At the HSE06+SOC level, mobile electrons in NbO₂F in Ima2, #46 shows a thermoelectric power (TEP) at room temperature with doping of 1e+18 per cubic centimetre of -596 μV/K, a thermoelectric power (TEP) at room temperature with doping of 1e+19 per cubic centimetre of -398 μV/K, a thermoelectric power (TEP) at room temperature with doping of 1e+20 per cubic centimetre of -202 μV/K and a thermoelectric power (TEP) at room temperature with doping of 1e+21 per cubic centimetre of -41 μV/K.
According to HSE06+SOC, mobile electrons in Ru₂SbAs₃ in Pm, #6 has a thermoelectric power (TEP) at room temperature with doping of 1e+18 per cubic centimetre of -499 μV/K, a thermoelectric power (TEP) at room temperature with doping of 1e+19 per cubic centimetre of -305 μV/K, a thermoelectric power (TEP) at room temperature with doping of 1e+20 per cubic centimetre of -134 μV/K and a thermoelectric power (TEP) at room temperature with doping of 1e+21 per cubic centimetre of -43 μV/K.